{"compound": "rhombohedral ordered SnS₀.₅Se₀.₂₅Te₀.₂₅", "space_group": "No. 160", "method": "r2SCAN", "remark": "doubtful: the gap is so narrow that the bands may be inverted", "hole effective mass mh* harmonically averaged over directions [m_e]": 0.232}
{"compound": "triclinic C₁₈H₁₈Cl₂N₂O₂", "space_group": "No. 2", "method": "r2SCAN+D3(BJ)", "remark": "doubtful", "hole effective mass mh* harmonically averaged over directions [m_e]": 3.216}
{"compound": "tetragonal Ca1 H4 K2", "space_group": "No. 139", "method": "PBEsol", "remark": "doubtful", "hole effective mass mh* harmonically averaged over directions [m_e]": 2.325}
{"compound": "PbZn2O3", "space_group": "Immm", "method": "PBEsol+U", "hole effective mass mh* harmonically averaged over directions [m_e]": 0.612}